polar Pca2₁ phase of Hf0.75Zr0.25O2 with 12.5 cat.% La and compensating vacancies on 3.12% of O sites, stress-free, one quasi-random Hf21Zr7La4O62 cell
functional: r2SCAN+rVV10
mean polar displacement of the anions from their fluorite sites: 0.230 Å

polar orthorhombic (Pca21) HfO2 with Tb on 12.5% of the cation sites and compensating vacancies on 3.12% of the O sites, stress-free, one quasi-random Hf28Tb4O62 cell
functional: r2SCAN+rVV10
mean polar displacement of the anions from their fluorite sites: 0.243 Å